Simulation summary

Ta3Nb4Ru7 (P4mm), +0.75% biaxial strain in the (001) plane; PBE; relative change in the (001) interplanar spacing -0.979 %